DFT results

ωB97M-V/SMD//B3LYP-D4 run on transition state in the aqueous oxidation of the Ge-H bond of GeH(SiH3)2-H (a cluster model of SiGe) by ClO⁻, 3 further explicit waters, etchant at 1 mol/L, one-step oxidation; at this point: Ge-O forms, H-O forms, Ge-H breaks and O-Cl breaks finished: Ge-H Wiberg bond order (bond to the leaving group) = 0.64, intrinsic atomic orbital charge on the central Ge = 0.06 e, intrinsic atomic orbital charge on the leaving H = 0.07 e, Ge-O Wiberg bond order (forming bond) = 0.14